At the PET-MAD-S 1.6 (machine-learned potential) level, HfMoTi2N4 (Pmm2) (remark: without LO-TO splitting) shows a maximum zone-center phonon frequency (no LO-TO splitting) of 700 cm^-1.